Calculated properties

Calculations on RbAgF3 (Pm-3m) (uniaxial [111] strain of +1%) with DFT (LDA) yield a lattice parameter a of 4.259 Å, a density of 5.380 g/cm³, an average nearest-neighbor distance of 2.303 Å, a d_min(Rb–first shell) of 2.998 Å, a longest Rb–X distance (X = first-shell neighbor) of 3.026 Å and a mean strain normal to the load axis of -0.412 %.

Calculations on La3FeAl2O9 (P4/mmm) ((001) biaxial strain, ε = -3.6%) with DFT-PBEsol yield a lattice parameter a of 3.639 Å, a unit cell dimension c of 11.72 Å, a density of 7.176 g/cm³, an average nearest-neighbor distance of 1.994 Å, a d_min(O–first shell) of 1.819 Å and a longest O–X distance (X = first-shell neighbor) of 1.985 Å.

With PBE+D3(BJ), we obtain for InGaSSe (P3m1) (-1.5% biaxial strain in the (0001) plane) a lattice parameter a of 3.760 Å, a unit cell dimension c of 16.17 Å, a density of 4.958 g/cm³, an average nearest-neighbor distance of 2.493 Å, a d_min(Se–first shell) of 2.478 Å and a longest Se–X distance (X = first-shell neighbor) of 2.601 Å.

With DFT-PBE, we obtain for a sheet of PbO a lattice parameter a of 4.066 Å, an average nearest-neighbor distance of 2.357 Å, an out-of-plane distance between the outermost atoms of 2.385 Å, a d_min(O–first shell) of 2.357 Å and a longest O–X distance (X = first-shell neighbor) of 2.357 Å.